Simulation summary

the reaction Mo(NH3)F2* → Mo(NH2)(HF)F* on Mo/N-terminated β-Mo2N(001) by rev-vdW-DF2 (remark: this method puts whole depositions too far uphill) → reaction energy for separately adsorbed reactants and products 0.90 eV
dissociation of adsorbed CNH to adsorbed NH and C on the Si termination of PtSi(011) (cell with b < a < c) by optB88-vdW//rev-vdW-DF2 (remark: not checked against measurements; the surface itself rearranges) → reaction energy for separately adsorbed reactants and products 0.90 eV
amorphous InGaZnO4, reaction Ga-O + H2 → Ga-H + H-O of one molecule with one Ga-O bond, at one 2.11 Å bond picked as typical, with the attacked Ga bonded to 5 O, and the leaving O to 1 Zn, 2 In and 1 Ga at angles of 98°, 110° and 139° to the bond by r2SCAN+rVV10 (remark: this method missed its lab check on reaction energies; a learned potential made the glass; other bonds change too; the search is unsure in glasses with a metal; reducing the cations instead may be far more favourable) → energy of reaction from the separated gas molecule and glass, negative when energetically favored 1.03 eV
the reaction CHCHCHCHCHC* → CHCHCHC* + C2H2* on Al-terminated γ-TiAl(110) by RPBE//rev-vdW-DF2 (remark: not checked against measurements) → reaction energy for separately adsorbed reactants and products -0.52 eV
reaction Mo((CH3)3CN)(N(CH3)2)* → Mo((CH3)3CN)* + N(CH3)2* on Si-terminated tetragonal MoSi2(112) by optB88-vdW//rev-vdW-DF2 (remark: this method puts whole depositions too far uphill) → reaction energy for separately adsorbed reactants and products 0.13 eV
CNH* → CN* + H* on Mo(111) by optB88-vdW//rev-vdW-DF2 (remark: not checked against measurements) → reaction energy for separately adsorbed reactants and products -0.62 eV
the reaction CH2CH* → C2H2* + H* on Ru(10-15) by rev-vdW-DF2 (remark: not checked against measurements) → reaction energy for separately adsorbed reactants and products -0.61 eV
otherwise clean Si(001)-2×1, reaction Cl* + H* → HCl(g) (recombinative desorption) at facing atoms of two dimer rows (Ge-Cl and Ge-H), 2.36 nm² cell by RPBE//r2SCAN+rVV10 (remark: not checked against measurements; a state with two lone dangling bonds may have a lower, spin-polarized form) → net reaction energy to the desorbed, separated products 0.96 eV, ΔE(ads. products), pre-desorption reaction energy 0.94 eV, desorption energy of the gas-phase product 0.03 eV
reaction cyclo[CH(SiCl)CHCHCHCH]* → cyclo[CH(Si)CHCHCHCH]* + Cl* on Si-terminated TiSi(210) (axes b < c < a) by rev-vdW-DF2 (remark: not checked against measurements) → reaction energy for separately adsorbed reactants and products 0.19 eV
step in which adsorbed TiI4 and adsorbed AlH3 react to give adsorbed AlH3I and adsorbed TiI3 on Al-terminated Al3Ti(110) by r2SCAN+rVV10//rev-vdW-DF2 (remark: this method puts whole depositions too far uphill; may include the slab's own magnetism) → reaction energy for separately adsorbed reactants and products -0.10 eV
CH$_{2}$CHCH$_{2}$* dissociation to CH$_{2}$CCH$_{2}$* + H* on Si-terminated RhSi(011), a MnP-type structure indexed with b < a < c by optB88-vdW//rev-vdW-DF2 (remark: not checked against measurements) → reaction energy for separately adsorbed reactants and products 0.43 eV
Pt(111) whose terrace holds 0.9 F atoms per nm², etch step *PtF + *F → PtF2(g) (the Pt is an adatom, and takes F from the terrace), 1.07 nm² cell by rev-vdW-DF2//r2SCAN+rVV10 (remark: not checked against measurements; its electronic state is in doubt) → reaction energy to the most stable adsorbed product state found 0.01 eV
Ge(111):F, reaction H(g) + F* → HF(g) (abstraction by a radical) at a surface Ge atom, 1.25 nm² cell by r2SCAN+rVV10 (remark: not checked against measurements) → overall reaction energy, from separated reactants to separated products -1.37 eV
splitting of surface-bound COOH into surface-bound CO$_{2}$ and one hydrogen adatom on the nickel/silicon-terminated (010) face of NiSi (b the shortest axis, c the longest) by optB88-vdW//rev-vdW-DF2 (remark: not checked against measurements) → reaction energy for separately adsorbed reactants and products -0.55 eV
dissociation of adsorbed SiH$_{3}$SiH$_{2}$SiH$_{2}$ into adsorbed SiH$_{2}$SiH$_{2}$ and SiH$_{3}$ on the Si-terminated NiSi$_{2}$(111) surface by optB88-vdW//rev-vdW-DF2 (remark: not checked against measurements) → reaction energy for separately adsorbed reactants and products -0.83 eV
amorphous Al$_{2}$O$_{3}$ with 7.2 OH/nm², reaction O-[C6H15Si]* + MoCl5 → O-MoCl4* + [C6H15Si]Cl at a full inhibitor layer of butyl(dimethylamino)dimethylsilane (bound by SiMe2(nBu)(NMe2) + H* → SiC6H15* + C2H7N; 2.7 per nm²), 1.11 nm² cell by HSE06-D3(BJ)//r2SCAN+rVV10 (remark: not checked against measurements; one patch of a glass that a learned potential made; the separated products may be too high; the slab has a lower form) → energy of the separated products relative to the separated reactants -0.52 eV